formula  symmetry  case  theory  remark  result
IrNi2MgB  P4/mmm  on the lattice of IrNi2InB  HSE06  -  calculated VBM–CBM gap 0.0 eV
C1 Ir1 Rh2 Y1  P4/mmm  -  r²SCAN+D3(BJ)-ATM  -  formation energy -0.5 eV per atom
Pd1 Pt1 Ru1 V1  Pmmm  -  HSE06  -  cell volume per atom 14 Å^3/atom
Cu1 Pt1  Pm-3m  -  AM05  without LO-TO splitting  highest optical phonon frequency at Γ 223 1/cm